compound & case & theory & remark & O 1s binding energy shift in the initial-state approximation, relative to the O mean in the pristine film [eV] & change in the atom's initial-state O 1s binding energy on introducing the defect [eV] \\
\hline
amorphous InGaZnO4 of low density (5.24 g/cm³) & O atom (neighbours Zn at 2.04 Å (which has 4 O), Zn at 2.05 Å (4 O), Zn at 2.13 Å (4 O), In at 2.16 Å (5 O); 3.33 Å from the defect) at an O vacancy holding one H (charge +1; as H on metal; the missing O was bonded to 2 Ga and 1 Zn; nearest metals Ga at 1.9 Å, Zn at 2.7 Å, Ga at 3.1 Å, Zn at 3.2 Å and Ga at 3.3 Å) & r²SCAN & not checked against measurements; a learned potential made the glass; without the cell's charged background, about 0.2 eV higher per unit of positive charge; with the core hole its sign may differ & 0.68 & 0.16 \\